PBE predicts that CdGeS2 [I4/mcm, tetragonal] (at the lattice parameters of CdSnS2) (remark: doubtful: it relaxed to a cell whose proportions differ from the given one's by over 8%) has a D(E) averaged from about 0.4 eV below to about 0.4 eV above E_F of 0.332 states/eV per atom.

r2SCAN gives In3AlP2N2 [Cm, monoclinic] a D(E) averaged from about 0.4 eV below to about 0.4 eV above E_F of 0.084 states/eV per atom and a total-energy difference E − E(ordered Amm2) of 28.63 meV atom⁻¹.

PBEsol predicts that Zr2Ni8AgGa [R3m, rhombohedral] ((0001) biaxial strain, ε = -3%) has a D(E) averaged from about 0.4 eV below to about 0.4 eV above E_F of 0.749 states/eV per atom.

PBEsol gives Si2CGe [Pm, monoclinic] ((001) biaxial strain, ε = -1.5%) a D(E) averaged from about 0.4 eV below to about 0.4 eV above E_F of 0.141 states/eV per atom, a strain energy of 6.212 meV atom⁻¹ and an avg. in-plane stress (+ = tension) of -4.171 GPa.

PBEsol gives LiZn2O3 [C2/c] (-1.6% uniaxial strain along [010]) (remark: doubtful) a D(E) averaged from about 0.4 eV below to about 0.4 eV above E_F of 0.567 states/eV per atom.

TPSS predicts that HfTaNb4N6 [P3m1, trigonal] has a D(E) averaged from about 0.4 eV below to about 0.4 eV above E_F of 0.236 states/eV per atom.

PBE predicts that ZrWO2 [P-6, hexagonal] has a D(E) averaged from about 0.4 eV below to about 0.4 eV above E_F of 0.582 states/eV per atom.

rSCAN gives Sr3Hf3Al16 [C2/m, monoclinic] a D(E) averaged from about 0.4 eV below to about 0.4 eV above E_F of 0.369 states/eV per atom.

GFN1-xTB (tight binding) gives TiMo2SnSe8 [C2/m] (remark: doubtful: it relaxed to a cell whose proportions differ from the given one's by over 8%) a D(E) averaged from about 0.4 eV below to about 0.4 eV above E_F of 0.840 states/eV per atom.

PBEsol predicts that hexagonal Mg2Ni [P6222, hexagonal] ((10-10) biaxial strain, ε = -1.2%) has a D(E) averaged from about 0.4 eV below to about 0.4 eV above E_F of 0.484 states/eV per atom, a strain energy of 2.213 meV atom⁻¹ and an avg. in-plane stress (+ = tension) of -1.831 GPa.

PBE predicts that Pd2As [Cmc21, orthorhombic] ((001) biaxial strain, ε = +1.5%) has a D(E) averaged from about 0.4 eV below to about 0.4 eV above E_F of 0.387 states/eV per atom, a strain energy of 2.823 meV atom⁻¹ and an avg. in-plane stress (+ = tension) of 1.844 GPa.

PBE gives CrSeO6 [Pmma] (remark: doubtful) a D(E) averaged from about 0.4 eV below to about 0.4 eV above E_F of 0.357 states/eV per atom.

TPSS gives Mo6Cr7 [R-3m] a D(E) averaged from about 0.4 eV below to about 0.4 eV above E_F of 1.149 states/eV per atom.

PBEsol predicts that Li13Ge5 [P-3m1, trigonal] (at the lattice parameters of Li13Sn5) has a D(E) averaged from about 0.4 eV below to about 0.4 eV above E_F of 0.189 states/eV per atom.

PBE predicts that PtSb4 [Ccce, orthorhombic] has a D(E) averaged from about 0.4 eV below to about 0.4 eV above E_F of 0.565 states/eV per atom.

rev-vdW-DF2 gives TiMoN2 [P-6, hexagonal] (-1% strain applied along the [1-100] axis) a D(E) averaged from about 0.4 eV below to about 0.4 eV above E_F of 0.182 states/eV per atom.

LDA predicts that Hf2CN [C2, monoclinic] has a D(E) averaged from about 0.4 eV below to about 0.4 eV above E_F of 0.236 states/eV per atom.

optB88-vdW gives Nb2WMoS8 [Pmm2, orthorhombic] a D(E) averaged from about 0.4 eV below to about 0.4 eV above E_F of 0.434 states/eV per atom.

PBE+D3(BJ) gives WSeTe [Pm, monoclinic] (under biaxial strain of +2% in the (001) plane, other dimensions fixed) a D(E) averaged from about 0.4 eV below to about 0.4 eV above E_F of 0.311 states/eV per atom, a strain energy of 11.49 meV atom⁻¹ and an avg. in-plane stress (+ = tension) of 3.834 GPa.

PBEsol predicts that CuMgO2 [P4/mmm, tetragonal] has a D(E) averaged from about 0.4 eV below to about 0.4 eV above E_F of 0.353 states/eV per atom.

PBEsol predicts that HfTi7Si8 [Pmmm, orthorhombic] (+1.6% strain applied along the [010] axis) has a D(E) averaged from about 0.4 eV below to about 0.4 eV above E_F of 0.575 states/eV per atom, a strain energy of 1.708 meV atom⁻¹ and an applied uniaxial stress (σ > 0 for tension) of 2.701 GPa.

PBEsol predicts that Ta5C6 [P63/mcm, hexagonal] has a D(E) averaged from about 0.4 eV below to about 0.4 eV above E_F of 0.310 states/eV per atom.

r2SCAN gives hexagonal Ta5Si3 [P63/mcm] a D(E) averaged from about 0.4 eV below to about 0.4 eV above E_F of 0.572 states/eV per atom.

PBEsol predicts that Na2IrO3 [C2/m] has a D(E) averaged from about 0.4 eV below to about 0.4 eV above E_F of 0.480 states/eV per atom, a spin polarization near the Fermi level of -38.33 % and a highest spin moment of any atom of 0.438 Bohr magnetons. Experimentally, it has an ordered moment of 0.22 μB (for Ir, zigzag order, neutron diffraction).